DFT results

diamond (C), substitutional sodium dopant, most favourable atomic arrangement for each defect charge by DD-r²SCAN (remark: the spin is unsure) -> isotropic elastic dipole in charge state +1 with the Fermi level at the VBM (positive for lattice expansion) 30.7 eV